[transition-state theory on HSE06-D3(BJ)//r2SCAN+rVV10] bare Si0.5Ge0.5(100) slab whose surface dimers are buckled with p(2×2) periodicity, reaction Si3H8 → Si2H5* + SiH3*, supercell area 1.22 nm², p_gas = 10 Pa (remark: r2SCAN+rVV10 missed its lab check on sticking probabilities; a lower path may exist; one random arrangement of the alloy; with estimated vibrations): log10 of the surface reaction rate constant relative to the adsorbed state, k in s⁻¹, T = 250 °C = 6.5
[transition-state theory on rev-vdW-DF2//r2SCAN+rVV10] hydroxylated w-ZnO(0001) with 5.6 bridging OH nm⁻², reaction O-H* + HfCp(NMe2)3 → O-Hf(C5H5)(NMe2)2* + HNMe2 (HfCp(NMe2)3 = (cyclopentadienyl)tris(dimethylamido)hafnium), supercell area 1.08 nm², p_gas = 10 Pa (remark: this method missed its lab check on sticking probabilities; a lower path may exist; a lower, reacted state exists; includes a rearrangement of the surface; other bonds change too; the adsorbed molecule has a nearly broken bond; the polar slab has an unscreened field): lg(r_net / s⁻¹) per site, competing pathways excluded, T = 150 °C = 4.1, lg(r_net / s⁻¹) per site, competing pathways excluded, T = 250 °C = 4.1, lg(r_net / s⁻¹) per site, competing pathways excluded, T = 350 °C = 4.0, lg(r_net / s⁻¹) per site, competing pathways excluded, T = 450 °C = 4.0
[ωB97M-V//r2SCAN+rVV10] aminated (001) surface of monoclinic HfO2 with bridging NH2 and OH densities of 3.8 and 3.8 nm⁻², respectively, reaction Mo(CO)6 → Mo(CO)5* + CO, slab cell with a surface area of 1.06 nm² (remark: not checked against measurements; the slab has a lower form): energy change of reaction from isolated reactants to adsorbed products = 0.06 eV, ΔE, separated reactants → separated products = 0.28 eV, energy of desorption of the volatile product = 0.22 eV
[optB88-vdW//r2SCAN+rVV10] a-WO3 with 4.1 OH/nm² (W native oxide model), reaction [C4H9O3P]H* + Hf(NMe2)4 → [C4H9O3P]Hf(NMe2)3* + HNMe2 (Hf(NMe2)4 = tetrakis(dimethylamido)hafnium) at a full inhibitor layer of butylphosphonic acid (bound by BuPO3H2 + OH* → PC4H10O3* + H2O; 1.4 per nm²), less one molecule per cell,, slab cell with a surface area of 1.46 nm² (remark: not checked against measurements; may be too low, as electrons probably enter the slab's coarsely sampled conduction band; one patch of a glass that a learned potential made): ΔE, separated reactants → separated products = -1.89 eV
[transition-state theory on r2SCAN+rVV10] 4H-SiC(0001), with one H on each top Si atom, reaction Si-H* + Hf(NEtMe)4 → Si-NEtMe* + HfH(NEtMe)3 (Hf(NEtMe)4 = tetrakis(ethylmethylamido)hafnium), 1.56 nm² cell, gas at 10 Pa (remark: this method missed its lab check on sticking probabilities; a lower path may exist; on the hexagonally stacked one of this polytype's two terraces; with estimated vibrations): log10(A / s⁻¹) for the reaction from the adsorbed state at 250 °C = 10.1, log10 of the surface reaction rate constant relative to the adsorbed state, k in s⁻¹, T = 250 °C = -15.7
[optB88-vdW//r2SCAN+rVV10] bare Ru(0001), reaction TiBr4 → TiBr4* (between the inhibitors) at a full inhibitor layer of (dimethylamino)trimethylsilane (bound by SiMe3(NMe2) → SiC5H14N* + ½ H2; 1.9 per nm²), 1.57 nm² cell (remark: not checked against measurements; the inhibitors move aside, over an unknown barrier; the top may be a constrained point on the way into the layer): apparent barrier (transition state vs. separated reactants) = -0.81 eV
[transition-state theory on r2SCAN+rVV10] clean TiN(100) surface, reaction [C6H5N]H* + Mn(iPr-amd)2 → [C6H5N]Mn(iPr-amd)* + HiPr-amd (Mn(iPr-amd)2 = bis(N,N'-diisopropylacetamidinato)manganese) at a full inhibitor layer of aniline (bound by aniline → C6H6N* + ½ H2; 4.5 per nm²), less one molecule per cell,, supercell area 1.78 nm², p_gas = 10 Pa (remark: not checked against measurements; a higher saddle may lie on the way; an unconfirmed saddle; the separated products may be too high; with estimated vibrations): lg(r_net / s⁻¹) per site, competing pathways excluded, T = 150 °C = -27.6, lg(r_net / s⁻¹) per site, competing pathways excluded, T = 250 °C = -23.3, lg(r_net / s⁻¹) per site, competing pathways excluded, T = 350 °C = -20.3
[HSE06-D3(BJ)//r2SCAN+rVV10] Si(100)-(2×1) with one Si–NH2 and one Si–H per dimer and all Si–NH2 sites along the same edge of the row, reaction Si-H* + RuCp2 → Si-Ru(C5H5)* + CpH (RuCp2 = bis(cyclopentadienyl)ruthenium), slab cell with a surface area of 1.18 nm² (remark: not checked against measurements): energy change of reaction from isolated reactants to adsorbed products = 1.40 eV, ΔE, separated reactants → separated products = 1.67 eV, net reaction energy with reactants and products at infinite separation and the surface annealed = 1.55 eV, energy of desorption of the volatile product = 0.27 eV
[transition-state theory on rev-vdW-DF2//r2SCAN+rVV10] Cu2O(100) with 5.6 bridging OH/nm² (model of native copper oxide), reaction O-H* + MoO2(acac)2 → O-MoO2(acac)* + Hacac (MoO2(acac)2 = bis(acetylacetonato)dioxomolybdenum), supercell area 1.43 nm², p_gas = 10 Pa (remark: this method missed its lab check on sticking probabilities; a lower path may exist; a structure isn't fully relaxed; crowded by its periodic images; the saddle covers only part of the step): lg(r_net / s⁻¹) per site, competing pathways excluded, T = 150 °C = 2.1, lg(r_net / s⁻¹) per site, competing pathways excluded, T = 250 °C = 0.9, lg(r_net / s⁻¹) per site, competing pathways excluded, T = 350 °C = 0.2, lg(r_net / s⁻¹) per site, competing pathways excluded, T = 450 °C = -0.4
[rev-vdW-DF2//r2SCAN+rVV10] native cobalt oxide, modelled as wurtzite CoO(0001) with 5.7 bridging OH/nm², reaction Mo(PhEt)2 → Mo(PhEt)* + PhEt (Mo(PhEt)2 = bis(ethylbenzene)molybdenum), slab cell with a surface area of 1.40 nm² (remark: r2SCAN+rVV10 missed its lab check on barriers; a lower path may exist; this method nearly closes the oxide's gap): activation energy from the adsorbed state = 0.82 eV, apparent barrier (transition state vs. separated reactants) = -0.08 eV
[HSE06-D3(BJ)//r2SCAN+rVV10] methylated amorphous SiO2 with 2.8 Si-CH3/nm² and 1.4 OH/nm² (model of SiOCH), reaction CCTBA → Co2(CO)5(C6H10)* + CO (CCTBA = dicobalt hexacarbonyl tert-butylacetylene), slab cell with a surface area of 1.45 nm² (remark: r2SCAN+rVV10 missed its lab check on barriers; from a constrained structure, not a true saddle; one patch of a glass that a learned potential made; the slab may have a lower form): activation energy from the adsorbed state = 1.35 eV, apparent barrier (transition state vs. separated reactants) = 0.50 eV
[transition-state theory on rev-vdW-DF2//r2SCAN+rVV10] bare Cu(111), reaction AlEt3 → C6H14Al* + H* (by C-H scission; AlEt3 = triethylaluminium) at a full inhibitor layer of aniline (bound by aniline → C6H6N* + ½ H2; 5.4 per nm²), less one molecule per cell,, 1.48 nm² cell, gas at 10 Pa (remark: not checked against measurements; assumes that the H is carried off; with estimated vibrations): lg(r_net / s⁻¹) per site, competing pathways excluded, T = 150 °C = -7.6, lg(r_net / s⁻¹) per site, competing pathways excluded, T = 250 °C = -6.3, lg(r_net / s⁻¹) per site, competing pathways excluded, T = 350 °C = -5.5
[r2SCAN+rVV10] amorphous MoO3 with an OH density of 4.1 nm⁻², as a model of native Mo oxide, reaction O-H* + Ru(EtCp)2 → O-Ru(EtCp)* + EtCpH (Ru(EtCp)2 = bis(ethylcyclopentadienyl)ruthenium) at a full inhibitor layer of aniline (bound by aniline + OH* → C6H6N* + H2O; 2.7 per nm²), less one molecule per cell,, slab cell with a surface area of 1.46 nm² (remark: an unconfirmed saddle; one patch of a glass that a learned potential made): transition-state H–C distance (reacting atoms) = 2.28 angstrom, transition-state Ru–O distance (reacting atoms) = 3.20 angstrom, transition-state O–H distance (reacting atoms) = 1.46 angstrom, smallest of 5 reacting Ru–C interatomic distances at the saddle point = 2.19 angstrom, maximum reacting Ru-C separation at the transition state among 5 = 2.22 angstrom
[r2SCAN+rVV10] hydroxylated rutile SnO2(110) carrying 4.7 terminal OH per nm² and 4.7 bridging OH per nm², RuO4 adsorbed, slab cell with a surface area of 1.29 nm² (remark: sensitive to the slab's thickness): closest approach of the molecule's O to any surface H atom = 2.25 angstrom, net molecular charge in the adsorbed state (Bader partitioning) = -0.04 e
[transition-state theory on rev-vdW-DF2//r2SCAN+rVV10] disordered RuO2 layer on Ru(0001), with 3.8 OH per nm² (a model of ruthenium's native oxide), bis(ethylcyclopentadienyl)ruthenium adsorbed on a full inhibitor layer of bis(dimethylamino)dimethylsilane (bound by SiMe2(NMe2)2 + H* → SiC4H12N* + C2H7N; 1.9 per nm²), 1.57 nm² cell (remark: not checked against measurements; its electronic state is in doubt; one patch of a glass that a learned potential made; with estimated vibrations): activation energy of non-dissociative desorption at 250 °C (Arrhenius) = 0.56 eV, base-10 logarithm of the rate constant for desorption of the intact molecule in s⁻¹ at 150 °C = 11.5, base-10 logarithm of the rate constant for desorption of the intact molecule in s⁻¹ at 250 °C = 12.8
[transition-state theory on optB88-vdW//r2SCAN+rVV10] hydroxylated monoclinic ZrO2(-111), with 4.5 bridging OH per nm², carrying the product of Ru(C6H6)(chd) → Ru(C6H6)* + chd, reaction Ru(C6H6)* + H2 → Ru(H2)* + C6H6 (with the co-reactant's H-H bond parted), supercell area 1.33 nm², p_gas = 10 Pa (remark: not checked against measurements; a lower path may exist): Arrhenius Ea of the reaction from the adsorbed state at 250 °C = 0.68 eV, log10 of the surface reaction rate constant relative to the adsorbed state, k in s⁻¹, T = 250 °C = 5.3, log10 of the reaction probability per surface collision at 250 °C = -12.6
[transition-state theory on rev-vdW-DF2//r2SCAN+rVV10] clean WC(0001) (W-terminated), reaction RuCp2 → C10H9Ru* + H* (by C-H scission; RuCp2 = bis(cyclopentadienyl)ruthenium), supercell area 0.88 nm², p_gas = 10 Pa (remark: this method missed its lab check on sticking probabilities; a lower, reacted state exists; the adsorbed molecule has a nearly broken bond; the saddle may be that of another motion): lg(r_net / s⁻¹) per site, competing pathways excluded, T = 150 °C = 4.2, lg(r_net / s⁻¹) per site, competing pathways excluded, T = 250 °C = 4.2, lg(r_net / s⁻¹) per site, competing pathways excluded, T = 350 °C = 4.1, lg(r_net / s⁻¹) per site, competing pathways excluded, T = 450 °C = 4.1
[HSE06-D3(BJ)//r2SCAN+rVV10] amorphous Al2O3 with 7.2 OH/nm², reaction O-H* + WOCl4 → O-WOCl3* + HCl at a full inhibitor layer of aniline (bound by aniline + OH* → C6H6N* + H2O; 4.5 per nm²), less one molecule per cell,, slab cell with a surface area of 1.11 nm² (remark: not checked against measurements; one patch of a glass that a learned potential made; the slab has a lower form): ΔE, separated reactants → separated products = 0.88 eV
[RPBE//r2SCAN+rVV10] bare (110) face of tungsten, reaction C5H15N2Si* → CH3* + C4H12N2Si* at a full inhibitor layer of tris(dimethylamino)(methyl)silane (bound by SiMe(NMe2)3 → SiC5H15N2* + C2H6N*; 1.3 per nm²), slab cell with a surface area of 1.48 nm² (remark: r2SCAN+rVV10 missed its lab check on layers' densities and losses; a higher saddle may lie on the way): activation energy (E_act) = 0.86 eV
[transition-state theory on rev-vdW-DF2//r2SCAN+rVV10] bare (110) face of molybdenum, reaction C4H10O3P* → C4H10O2P* + O* at a full inhibitor layer of butylphosphonic acid (bound by BuPO3H2 → PC4H10O3* + ½ H2; 5.9 per nm²), slab cell with a surface area of 1.54 nm² (remark: r2SCAN+rVV10 missed its lab check on layers' densities and losses; a structure isn't fully relaxed; other bonds change too; the products may lie far above their lowest places; with estimated vibrations): base-10 logarithm of the reverse rate coefficient in s⁻¹ at 250 °C = -0.5
[RPBE//r2SCAN+rVV10] clean TiC(100) surface, reaction Hf(NEtMe)4 → Hf(NEtMe)3* + NEtMe* (Hf(NEtMe)4 = tetrakis(ethylmethylamido)hafnium), slab cell with a surface area of 1.21 nm² (remark: r2SCAN+rVV10 missed its lab check on barriers; a higher saddle may lie on the way; crowded by its periodic images): activation energy from the adsorbed state = 0.82 eV, apparent barrier (transition state vs. separated reactants) = 2.25 eV
[r2SCAN+rVV10] amorphous Ta2O5 with 4.7 OH per nm², carrying the product of O-H* + MoCp2H2 → O-MoH(C5H5)2* + H2, H2 adsorbed, 1.27 nm² cell (remark: one patch of a glass that a learned potential made; the precursor's own reaction is doubtful; the slab has a lower form): adsorption-induced change in cell dipole moment, positive with the positive end outward = -0.15 e Å, ΔZPE for adsorption = 0.06 eV, harmonic adsorption entropy at 250 °C and 1 bar = -74 J/(mol K)
[optB88-vdW//r2SCAN+rVV10] clean (111) face of CoSi2 exposing a Si-Co-Si triple layer, reaction MoF6 → MoF5* + F*, slab cell with a surface area of 1.10 nm² (remark: r2SCAN+rVV10 missed its lab check on barriers; a higher saddle may lie on the way; a lower path may exist; a structure isn't fully relaxed; other bonds change too; the saddle covers only part of the step; the saddle may be that of another motion): apparent barrier (transition state vs. separated reactants) = -1.56 eV